According to r2SCAN on r2SCAN+rVV10 geometries, a surface Co atom (bonded to 6 Si, and to C of the adsorbate; 0.1 Å below the adsorbate-free surface's top heavy atom) beside intact adsorbed CoCp(CO)2 on bare CoSi2(111), ending in a Si-Co-Si trilayer (coverage 0.91 per nm²) (remark: partly dissociated, with a bond stretched by over 18%) has a Bader charge of Co (ground state) of -0.51 e and a Bader charge of Co (with the core hole, counting its charge) of -0.35 e. At the r2SCAN on r2SCAN+rVV10 geometries level, a surface Co atom (bonded to 9 Co, and to O and Mo of the adsorbate; 0.1 Å below the adsorbate-free surface's top heavy atom) beside the adsorbed product of the step MoO2Cl* → MoO2* + Cl* (earlier: MoO2Cl2 dissociates at its bond to Cl) on clean Co(0001) (coverage 1.19 per nm²) (remark: the product may have lower forms) shows a Bader charge of Co (ground state) of 0.06 e, a Bader charge of Co (with the core hole, counting its charge) of -0.06 e, a local spin moment of Co (ground state) of 1.82 μB and a local spin moment of Co (with the core hole) of 0.48 μB. According to DFT (r2SCAN), interstitial cobalt (Co_i) diffusion in tantalum nitride (TaN) (P-6m2) has a Bader charge of Co (in the lowest state) of -0.44 e, a magnetic moment of Co (in the lowest state) of 0.37 μB, a relaxation volume (in the lowest state) of 13.2 Å³, a shortest Co-N distance (in the lowest state) of 1.86 Å and a shortest Co-Ta distance (in the lowest state) of 2.33 Å. At the DFT (r2SCAN) level, Co on Ni's site in NiSi (Pnma) shows a Bader charge of Co of -0.60 e, a magnetic moment of Co of 0.0 μB, a relaxation volume of -1.1 Å³, a shortest Co-Si distance of 2.24 Å and a shortest Co-Ni distance of 2.64 Å.